NiCoO2 [R-3m, #166]; r2SCAN+rVV10 (remark: doubtful: a missing or small moment may come from starting with too little spin, or none); DOS near EF (about ±0.2 eV) 0.199 states/eV per atom; average Fermi velocity 4.169 10⁵ m/s
Li3Sn [Fm-3m, #225], under 3 GPa pressure; BEEF-vdW; DOS near EF (about ±0.2 eV) 0.300 states/eV per atom; average Fermi velocity 8.605 10⁵ m/s
W2TiC2Si [Amm2, #38]; HSE06; DOS near EF (about ±0.2 eV) 0.422 states/eV per atom
In7Sn2 [P-31m, #162], (11-20) biaxial strain, ε = +0.8%; PBEsol (remark: doubtful); DOS near EF (about ±0.2 eV) 0.449 states/eV per atom
Ti3Au2NiInAl2 [Amm2, #38], constrained to the Ti3Ir2NiInAl2 lattice; HSE06; DOS near EF (about ±0.2 eV) 0.397 states/eV per atom
LaLuZrGa2 [I-4m2, #119]; PBEsol; DOS near EF (about ±0.2 eV) 1.024 states/eV per atom; Voigt–Reuss–Hill shear modulus 34.73 GPa; VRH Young's modulus 89.83 GPa; elastic stiffness coefficient c11 99.33 GPa; elastic stiffness coefficient c12 54.45 GPa; elastic stiffness coefficient c13 54.87 GPa
Sn2Si2CGe3 [Amm2], at 6 GPa; PBEsol; DOS near EF (about ±0.2 eV) 0.170 states/eV per atom
ZrPd2Ga [P63/mmc, #194]; PBEsol; DOS near EF (about ±0.2 eV) 0.602 states/eV per atom; Voigt–Reuss–Hill shear modulus 53.74 GPa; VRH Young's modulus 145.4 GPa; elastic stiffness coefficient c11 248.2 GPa; elastic stiffness coefficient c12 140.7 GPa; elastic stiffness coefficient c13 108.5 GPa
cubic Laves phase NbCo2, uniaxially strained by +2% along [111]; r2SCAN; DOS near EF (about ±0.2 eV) 1.496 states/eV per atom; strain energy per atom 5.455 meV atom⁻¹; stress along the uniaxial loading direction (positive for tension) 6.740 GPa
MgIr2Ga [P4/mmm, #123], (100) biaxial strain, ε = +0.75%; SCAN+rVV10; DOS near EF (about ±0.2 eV) 0.274 states/eV per atom; average Fermi velocity 8.953 10⁵ m/s; strain energy per atom 1.869 meV atom⁻¹; avg. in-plane stress (+ = tension) 3.029 GPa
SrGaB2O6 [R-3, #148], (0001) biaxial strain, ε = +0.5%; r2SCAN+D4; DOS near EF (about ±0.2 eV) 0.733 states/eV per atom; strain energy per atom 0.373 meV atom⁻¹; avg. in-plane stress (+ = tension) 1.015 GPa
W2Mo [Cmcm, #63]; optB86b-vdW; DOS near EF (about ±0.2 eV) 0.513 states/eV per atom
PdCu4 [I4/m], +2.25% uniaxial strain along [001], other dimensions held; r2SCAN; DOS near EF (about ±0.2 eV) 0.309 states/eV per atom; strain energy per atom 3.792 meV atom⁻¹; stress along the uniaxial loading direction (positive for tension) 4.314 GPa
Au2AgZn [P4/mmm, #123]; LAK; DOS near EF (about ±0.2 eV) 0.258 states/eV per atom
MgNi3S4 [P-43m, #215]; r2SCAN+rVV10; DOS near EF (about ±0.2 eV) 0.775 states/eV per atom
Ca2MgZn3 [R-3m, #166]; vdW-DF3-opt1; DOS near EF (about ±0.2 eV) 0.614 states/eV per atom
Sr2AuAg [P4/mmm]; HISS; DOS near EF (about ±0.2 eV) 0.696 states/eV per atom; average Fermi velocity 5.754 10⁵ m/s; Voigt–Reuss–Hill shear modulus 15.44 GPa; VRH Young's modulus 39.55 GPa; elastic stiffness coefficient c11 55.96 GPa; elastic stiffness coefficient c12 17.38 GPa
PdAu2InSb [P3m1], on the lattice of PdNi2InSb; LDA; DOS near EF (about ±0.2 eV) 0.245 states/eV per atom
β-ZrSi [Cmcm, #63], (010) biaxial strain, ε = +3%; WC; DOS near EF (about ±0.2 eV) 0.343 states/eV per atom
Ta2PdSi2 [Immm, #71]; PBEsol; DOS near EF (about ±0.2 eV) 0.289 states/eV per atom; Voigt–Reuss–Hill shear modulus 115.1 GPa; VRH Young's modulus 294.6 GPa; Poisson's ratio (Voigt–Reuss–Hill average) 0.280; polycrystalline longitudinal elastic wave velocity vl 5.668 km s⁻¹; transverse elastic wave velocity in the polycrystal 3.133 km s⁻¹
SrAu2Al3 [P6/mmm, #191]; HSE06; DOS near EF (about ±0.2 eV) 0.263 states/eV per atom
Zn3Al [Cmmm]; PBEsol (remark: doubtful); DOS near EF (about ±0.2 eV) 0.268 states/eV per atom
Ca2ZnCd3Ga2Al2 [C2, #5], +0.75% [001]/[010] shear strain; HSE06; DOS near EF (about ±0.2 eV) 0.265 states/eV per atom; strain energy per atom 0.122 meV atom⁻¹; shearing stress 0.239 GPa
HfPtSe2Te2 [Pm, #6]; BEEF-vdW; DOS near EF (about ±0.2 eV) 0.184 states/eV per atom
TiIrRhPb [I-4m2, #119]; LDA; DOS near EF (about ±0.2 eV) 0.476 states/eV per atom; average Fermi velocity 2.652 10⁵ m/s
VNb4N5 [P-6m2, #187]; HISS; DOS near EF (about ±0.2 eV) 0.027 states/eV per atom
Co2NiAl [P4/mmm], -3% uniaxial strain along [110], other dimensions held; PBEsol; DOS near EF (about ±0.2 eV) 1.166 states/eV per atom; average Fermi velocity 1.942 10⁵ m/s; degree of spin polarisation around EF -67.43 %; largest single-site spin moment (m_max) 1.257 μB; strain energy per atom 11.66 meV atom⁻¹; stress along the uniaxial loading direction (positive for tension) -11.84 GPa
GaScSeTe2 [R-3m, #166]; r2SCAN+rVV10; DOS near EF (about ±0.2 eV) 0.274 states/eV per atom
VCrC [P3m1]; r2SCAN; DOS near EF (about ±0.2 eV) 0.548 states/eV per atom; average Fermi velocity 3.657 10⁵ m/s
Ca2CuO3 [Immm, #71], (100) biaxial strain, ε = +1%; r2SCAN; DOS near EF (about ±0.2 eV) 0.117 states/eV per atom; strain energy per atom 2.862 meV atom⁻¹; avg. in-plane stress (+ = tension) 3.630 GPa
HfNbTi2C4 [P2/m, #10]; v2-sregTM; DOS near EF (about ±0.2 eV) 0.235 states/eV per atom
WCu2Ni [I4/mmm, #139]; PBEsol; DOS near EF (about ±0.2 eV) 0.632 states/eV per atom; average Fermi velocity 2.796 10⁵ m/s; Voigt–Reuss–Hill shear modulus 73.32 GPa; VRH Young's modulus 199.2 GPa; elastic stiffness coefficient c11 311.4 GPa; elastic stiffness coefficient c12 182.6 GPa